DFT results

Within PBE0, potassium monofluorocarbonate (KCO2F) [Pna21] is found to have a formation energy from the elements of -1.90 eV atom⁻¹.
Within hybrid DFT (HSE06), LaCuS2 [P21/c] is found to have a calculated direct band gap of 2.20 eV.
Within DFT (r2SCAN), YMn4Sn2 [P42/mnm] is found to have a formation energy from the elements of -0.28 eV atom⁻¹.
Ba2Gd2Co4O11 [Pmmm] was studied in DFT (r2SCAN), where its formation energy from the elements equals -2.26 eV atom⁻¹.